Compound & Functional & Remark & Result \\
\hline
P₁₃S₇₉Sb₈ glass & r²SCAN+rVV10 & a learned potential made the glass & harmonic heat capacity (100 K) 0.321 J/(g K); harmonic heat capacity (150 K) 0.416 J/(g K); harmonic heat capacity (200 K) 0.479 J/(g K); harmonic heat capacity (250 K) 0.522 J/(g K); harmonic heat capacity (300 K) 0.550 J/(g K); harmonic heat capacity (400 K) 0.584 J/(g K) \\
SnO₂-ZnO-Al₂O₃ glass (37.9 mol% ZnO and 18.3 mol% Al₂O₃, balance SnO₂) & r2SCAN meta-GGA & a learned potential made the glass & static dielectric constant 12.433 \\
amorphous La32Lu30Al20Hf18 oxide & r2SCAN meta-GGA & a learned potential made the glass & static dielectric constant 17.867 \\
As₂₂Ge₂₈Se₃₆Te₁₄ glass & r2SCAN meta-GGA & a learned potential made the glass & static dielectric constant 13.843 \\